Simulation summary

## AlN, substitutional Mg on the Al site adjacent to H at an interstitial site (Mg_Al–H_i), spin magnetic moments of 1 and 0 μB in charge states -1 and -2, respectively
DD-r2SCAN results
remark: one charge is never the lowest (negative U); the pair isn't bound at some charges
(-1/-2) defect level above the top of the valence band: 3.38 eV
(-1/-2) defect level below the bottom of the conduction band: 3.26 eV